r²SCAN run on Cs1 Na1 O3 Sn1 (Cmcm) finished: electron effective mass along c = 0.33 m_0, electron effective mass along b = 0.42 m_0, conduction-band effective mass along a = 0.48 m_0
r2SCAN+rVV10 run on C16H22La2O14P4 (P-1) finished: carbon 2p occupation number per atom = 3.0, C 2p-band center vs. VBM (occupied states) = -4.45 eV, phosphorus 3p occupation number per atom = 1.3, P 3p-band center vs. VBM (occupied states) = -5.63 eV, oxygen 2p occupation number per atom = 4.9, O 2p-band center vs. VBM (occupied states) = -3.38 eV
r2SCAN + spin-orbit coupling run on C7H8N2OS (P21/c) finished: valence-band spin splitting = 0.00 meV, valence-band spin-splitting strength α_v = 0.00 eV Å, conduction band spin-splitting energy = 0.00 meV, conduction-band spin-splitting constant α = 0.00 eV Å
r²SCAN run on Ce1 Ga1 Ni1 (Pnma) finished: magnetic moment = 0.00 μB/atom
r²SCAN run on Cu2 Ga2 Mg1 Sr1 (P-3m1) finished: electric field gradient (EFG) V_zz at strontium nuclei = -3.37 ×10²¹ V/m², asymmetry parameter η of the Sr EFG tensor = 0.00, Sr quadrupolar coupling magnitude = 24.9 MHz, highest Sr NQR frequency = 4.14 MHz, electric field gradient (EFG) V_zz at magnesium nuclei = 0.97 ×10²¹ V/m², asymmetry parameter η of the Mg EFG tensor = 0.00
r2SCAN+U run on Nb1 O4 V1 (P21/c) finished: average QTAIM atomic volume of Nb = 9.1 Å³, average QTAIM atomic volume of V = 7.7 Å³, average QTAIM atomic volume of O = 12.1 Å³
r²SCAN run on Ag4 Sc5 Zr1 (P4/mmm) finished: Drude plasma frequency = 3.70 eV, root-mean-square Fermi velocity = 3.68 ×10⁵ m/s, interconnect figure of merit ρλ = 14.0 ×10⁻¹⁶ Ω m², smallest principal plasma frequency = 2.55 eV, largest intraband plasma frequency = 4.16 eV, best-axis ρλ = 11.5 ×10⁻¹⁶ Ω m²
r²SCAN run on ScPd2Au6 (C2/m) finished: real part of the dielectric function at 633 nm = -3.0, Im(ε) at 633 nm = 19